## crystalline Mo3ZrN4 on an a-ZrO2 substrate
r2SCAN meta-GGA results
remark: a learned potential made the glass
metal work function after separation from the dielectric: 3.223 eV
rigid work of separation: 2.332 J/m^2

## crystalline Au on an a-Al2O3 substrate, with 2 interfacial O atoms per nm²
r2SCAN meta-GGA results
remark: a learned potential made the glass
metal work function after separation from the dielectric: 5.966 eV
rigid work of separation: 1.337 J/m^2

## crystalline W on amorphous ZrO2 with 2 O/nm² between them
r2SCAN meta-GGA results
remark: a learned potential made the glass
metal work function after separation from the dielectric: 5.009 eV
rigid work of separation: 3.995 J/m^2

## Bi3Ag on an a-HfO2 substrate
r2SCAN meta-GGA results
remark: a learned potential made the glass
metal work function after separation from the dielectric: 4.144 eV
rigid work of separation: 0.257 J/m^2

## Pt3Ir on an a-ZrO2 substrate
r2SCAN meta-GGA results
remark: a learned potential made the glass
metal work function after separation from the dielectric: 5.327 eV
rigid work of separation: 1.575 J/m^2

## Ir3Mo on an a-HfO2 substrate
r2SCAN meta-GGA results
remark: a learned potential made the glass
metal work function after separation from the dielectric: 4.597 eV
rigid work of separation: 2.654 J/m^2

## AgPt on amorphous HfO2
r2SCAN meta-GGA results
remark: a learned potential made the glass
metal work function after separation from the dielectric: 4.360 eV
rigid work of separation: 0.931 J/m^2

## crystalline V3Ag on an a-Al2O3 substrate, with 7 interfacial O atoms per nm²
r2SCAN meta-GGA results
remark: a learned potential made the glass
metal work function after separation from the dielectric: 4.037 eV
rigid work of separation: 1.426 J/m^2

## crystalline Ti3Mo on an a-Al2O3 substrate, with 7 interfacial O atoms per nm²
r2SCAN meta-GGA results
remark: a learned potential made the glass
metal work function after separation from the dielectric: 4.104 eV
rigid work of separation: 2.164 J/m^2

## Co3Sr on an a-Al2O3 substrate
r2SCAN meta-GGA results
remark: a learned potential made the glass
metal work function after separation from the dielectric: 2.640 eV
rigid work of separation: 1.934 J/m^2

## crystalline Pt3Ni on amorphous ZrO2 with 4.5 O/nm² between them
r2SCAN meta-GGA results
remark: a learned potential made the glass
metal work function after separation from the dielectric: 6.396 eV
rigid work of separation: 1.899 J/m^2

## Ag3Os on an a-Al2O3 substrate
r2SCAN meta-GGA results
remark: a learned potential made the glass
metal work function after separation from the dielectric: 4.090 eV
rigid work of separation: 0.562 J/m^2

## Zr3Ni on amorphous ZrO2
r2SCAN meta-GGA results
remark: a learned potential made the glass
metal work function after separation from the dielectric: 3.517 eV
rigid work of separation: 3.927 J/m^2

## PtRu on an a-Al2O3 substrate
r2SCAN meta-GGA results
remark: a learned potential made the glass
metal work function after separation from the dielectric: 4.997 eV
rigid work of separation: 1.436 J/m^2

## largely disordered NiPb on an a-ZrO2 substrate
r2SCAN meta-GGA results
remark: a learned potential made the glass
metal work function after separation from the dielectric: 3.974 eV
rigid work of separation: 0.510 J/m^2

## crystalline TaTiN2 on an a-ZrO2 substrate, with 4.5 interfacial O atoms per nm²
r2SCAN meta-GGA results
remark: a learned potential made the glass
metal work function after separation from the dielectric: 6.139 eV

## crystalline Mo3ZrC4 on amorphous ZrO2 with 4.5 O/nm² between them
r2SCAN meta-GGA results
remark: a learned potential made the glass
metal work function after separation from the dielectric: 5.233 eV

## crystalline NbAlN2 on an a-ZrO2 substrate, with 2 interfacial O atoms per nm²
r2SCAN meta-GGA results
remark: a learned potential made the glass
metal work function after separation from the dielectric: 4.461 eV
rigid work of separation: 3.859 J/m^2

## largely disordered Al3Ru on amorphous Al2O3 with 2 O/nm² between them
r2SCAN meta-GGA results
remark: a learned potential made the glass
metal work function after separation from the dielectric: 4.340 eV
rigid work of separation: 3.263 J/m^2

## largely disordered AlHf on an a-Al2O3 substrate, with 2 interfacial O atoms per nm²
r2SCAN meta-GGA results
remark: a learned potential made the glass
metal work function after separation from the dielectric: 3.780 eV
rigid work of separation: 2.743 J/m^2

## crystalline Ta on an a-HfO2 substrate, with 2 interfacial O atoms per nm²
r2SCAN meta-GGA results
remark: a learned potential made the glass
metal work function after separation from the dielectric: 4.749 eV
rigid work of separation: 2.916 J/m^2

## crystalline HfTi on an a-HfO2 substrate, with 4.5 interfacial O atoms per nm²
r2SCAN meta-GGA results
remark: a learned potential made the glass
metal work function after separation from the dielectric: 3.985 eV
rigid work of separation: 4.077 J/m^2

## crystalline V3HfN4 on an a-HfO2 substrate
r2SCAN meta-GGA results
remark: a learned potential made the glass
metal work function after separation from the dielectric: 3.113 eV
rigid work of separation: 2.137 J/m^2

## Nb3Pt on an a-ZrO2 substrate
r2SCAN meta-GGA results
remark: a learned potential made the glass
metal work function after separation from the dielectric: 3.988 eV
rigid work of separation: 3.264 J/m^2